Formula & Space group & Case & Theory & Remark & Result \\
\hline
thortveitite-type indium germanate & C2/m & - & MACE-MPA-0 (machine-learned potential) & doubtful: the result may have an error that comes from the set-up or the analysis & lowest optical phonon at the zone centre (negative if imaginary) -34.38 cm⁻¹ \\
Mo$_2$Si$_4$TiW & Pmm2 & - & MACE-MPA-0 (machine-learned potential) & doubtful: it relaxed to a cell whose proportions differ from the given one's by over 8% & bulk modulus 166 GPa \\
hexagonal zinc selenide & - & -3% biaxial strain parallel to (10$\bar{1}$0) & PBEsol & - & energy relative to the unstrained cell 15.51 meV/atom; mean in-plane stress, positive in tension -3.604 GPa \\
Zn3CdO4 & P-43m & - & PBEsol & doubtful: the gap is so narrow that the bands may be inverted & hole mass (harmonic mean over directions) 0.163 m_e \\
Co2AlSi2 & P-3m1 & +2% biaxial strain in the (0001) plane & HSE06 & - & calculated band gap 0.0 eV \\
LaAgCdP2 & P3m1 & - & r2SCAN & - & hole mass (harmonic mean over directions) 0.283 m_e \\
LiNbS$_3$ & R3c & - & MACE-MPA-0 (machine-learned potential) & - & lowest optical phonon at the zone centre (negative if imaginary) 52.10 cm⁻¹ \\
zirconium diselenide & P6$_3$mc & fixed TiSe$_2$ cell & LDA & - & lowest optical phonon at the zone centre (negative if imaginary) 32.12 cm⁻¹ \\
Al$_2$ScSi & I4/mmm & - & HSE06 & - & bulk modulus 96 GPa \\
AgNbZn$_2$ & P4/mmm & - & r2SCAN+SOC & - & density of states within about 0.2 eV of the Fermi level 0.364 states/eV per atom; mean Fermi velocity 6.301 10⁵ m/s \\
NaLiZrSe3 & C2/m & -1.6% biaxial strain in the (001) plane & r2SCAN & - & energy relative to the unstrained cell 3.600 meV/atom; mean in-plane stress, positive in tension -1.643 GPa \\
Re2Al & I4/mmm & - & HSE06 & - & density of states within about 0.2 eV of the Fermi level 0.373 states/eV per atom \\